Calculated properties

Within r2SCAN+U, MnScO3 in P63cm is found to have a vibrational free energy (50 K) of 70 meV/atom, a vibrational free energy (100 K) of 69 meV/atom, a vibrational free energy (200 K) of 63 meV/atom, a vibrational free energy (298 K) of 49 meV/atom, a vibrational free energy (600 K) of -27 meV/atom and a vibrational free energy (1000 K) of -184 meV/atom.
antifluorite Ca₂Si was studied in r2SCAN (remark: without LO-TO splitting), where its highest zone-center phonon equals 227 cm⁻¹.
SrTaO₂N in Cc was studied in r2SCAN, where its spontaneous polarisation equals 25.4 μC/cm², its switching barrier upper bound equals 7.8 meV/atom, its polar well depth upper bound equals 7.8 meV/atom, its ideal switching field upper bound equals 5.8 MV/cm and its non-polar reference's energy above the crystal equals 7.8 meV/atom.
Within r2SCAN+SOC, mobile electrons in CaIrO3-type NaMgF₃ is found to have a Seebeck coefficient at 600 K (doping 1e+18 per cm³) of -505 μV/K, a Seebeck coefficient at 600 K (doping 1e+19 per cm³) of -309 μV/K and a Seebeck coefficient at 600 K (doping 1e+20 per cm³) of -132 μV/K.